Simulation summary

| crystal | symmetry | theory | remark | formation energy per atom [eV atom⁻¹] |
|---|---|---|---|---|
| IrTiGe | P-6m2, no. 187 | LDA+SOC | doubtful: it includes the strain energy of another functional's geometry | -0.7 |
| LuPt2Al | Fm-3m | r²SCAN+SOC | - | -1.1 |
| MgMnCu4Cd2 | P4/mmm | PET-OMat-S (machine-learned potential) | - | 0.0 |
| TlSrO3 | Pm-3m, no. 221 | SCAN | - | -1.4 |
| Co6V5Si | Cmmm, no. 65 | BEEF-vdW | doubtful: it includes the strain energy of another functional's geometry | -0.2 |
| GeSc2S4 | Cccm, no. 66 | r2SCAN | - | -1.5 |
| Re2VWTe8 | Imm2, no. 44 | SG4 | doubtful: it includes the strain energy of another functional's geometry | 0.0 |
| copper aluminum ditelluride | Ama2, no. 40 | HSE06 | - | -0.5 |
| CaClI | C2/m, no. 12 | LDA | doubtful: it includes the strain energy of another functional's geometry | -2.3 |
| Cr5Te4 | I4/m, no. 87 | r2SCAN | doubtful: it includes the strain energy of another functional's geometry | 0.1 |
| SnZr3Si | Cmmm, no. 65 | HSE06 | doubtful: it includes the strain energy of another functional's geometry | -0.8 |
| AgCu2 | I4/mmm, no. 139 | r2SCAN | - | 0.1 |
| Nb4Si2BC | P312, no. 149 | OFR2 | doubtful: it includes the strain energy of another functional's geometry | -0.6 |
| Re3S4Se2 | P3m1, no. 156 | r²SCAN+D3(BJ) | - | -0.3 |
| CuCoNi4Ru2 | C222, no. 21 | r2SCAN | doubtful: it includes the strain energy of another functional's geometry | 0.2 |
| CuMnO2 | P-1 | PBEsol | - | -1.2 |